DFT results

r2SCAN meta-GGA predicts that the CsCl-type NiAl(110)/6.9 H atoms per nm²/CsCl-type NiAl(110) junction (listed from the bottom up, close-packed rows parallel) (remark: an idealized interface; a lower structure may exist) has a mean net atomic charge of interlayer H (Bader analysis) of -0.52 e, a shortest H–Al interatomic distance of 1.93 Å and a shortest H–Ni interatomic distance of 1.53 Å.
r2SCAN meta-GGA predicts that the fcc Rh(111) / 3.6 H atoms per nm² / fcc Rh(111) junction (listed from the bottom up, close-packed rows parallel, the two leads aligned) (remark: an idealized interface) has a mean net atomic charge of interlayer H (Bader analysis) of -0.10 e and a shortest H–Rh interatomic distance of 1.93 Å.
r2SCAN meta-GGA gives fcc-Cu(111)/H/fcc-Cu(111) with an interfacial H areal density of 3 nm⁻² (listed from the bottom up, close-packed rows parallel, the two leads aligned) (remark: an idealized interface) a mean net atomic charge of interlayer H (Bader analysis) of -0.28 e and a shortest H–Cu interatomic distance of 1.82 Å.